First-principles data

Formula; Symmetry; Case; Method; Remark; Result; measured
Be2SeTe; P-4m2; neutral Be interstitial, 32-atom cell; HSE06; -; "theoretical largest energy gap near the Fermi level 1.567 eV; theoretical gap between the highest occupied and lowest unoccupied levels 0.175 eV; total spin moment m_s of the cell 0.000 μB; largest single-site spin moment (m_max) 0.000 μB"; -
Al3Sc5N8; P4mm; Si substituting for Al (site 2 of 2), 8.33% Si-doped; HSE06; -; "theoretical largest energy gap near the Fermi level 1.312 eV; theoretical gap between the highest occupied and lowest unoccupied levels 0.000 eV"; -
HfSrO3; R-3c; neutral Hf-on-Sr antisite defect, 40-atom simulation cell; GW (G0W0@HSE06); -; "theoretical largest energy gap near the Fermi level 3.307 eV; theoretical gap between the highest occupied and lowest unoccupied levels 2.962 eV"; undoped HfSrO3 (cubic perovskite, Pm-3m): band gap = 6.1 eV
ZnHg3S4; P-43m; Cd substituting for Zn, substituted fraction x = 1/4; HSE06; -; "theoretical largest energy gap near the Fermi level 0.972 eV; theoretical gap between the highest occupied and lowest unoccupied levels 0.972 eV"; -
Pb4MgS4Se; C2/m; As substituting for Se, substituted fraction x = 1/5; r2SCAN; -; "theoretical largest energy gap near the Fermi level 0.825 eV; theoretical gap between the highest occupied and lowest unoccupied levels 0.000 eV"; -
InNbO4; P2/c; Se substituting for In, 1 in 4; HSE12; doubtful; theoretical largest energy gap near the Fermi level 2.335 eV; -
Al6Ge5; R-3c; -; r²SCAN+rVV10; -; "theoretical largest energy gap near the Fermi level 0.666 eV; theoretical gap between the highest occupied and lowest unoccupied levels 0.666 eV"; -
InGaAl2P4; I-4; neutral P vacancy, 32-atom cell; HSE06; doubtful: the run may have ended in a false, metastable or unconverged electronic or spin state; "theoretical largest energy gap near the Fermi level 1.103 eV; total spin moment m_s of the cell 0.000 μB; largest single-site spin moment (m_max) 0.000 μB"; -
La3NTe3; C2/m; P substituting for Te (next to 5 La and 1 Te), 16.7% P-doped; r2SCAN; doubtful; theoretical largest energy gap near the Fermi level 0.635 eV; -
eitelite MgNa2C2O6; -; B substituting for C, substituted fraction x = 1/8; optB88-vdW; -; "theoretical largest energy gap near the Fermi level 4.423 eV; theoretical gap between the highest occupied and lowest unoccupied levels 0.127 eV"; -
AlGa2B2As5; R3m; -; LDA; -; "theoretical largest energy gap near the Fermi level 0.212 eV; theoretical gap between the highest occupied and lowest unoccupied levels 0.212 eV"; -
Ag2BaGeSSe3; P1; neutral vacant Ag site (site 1 of 2), 32-atom simulation cell; HSE06; doubtful: the run may have ended in a false, metastable or unconverged electronic or spin state; theoretical largest energy gap near the Fermi level 1.343 eV; -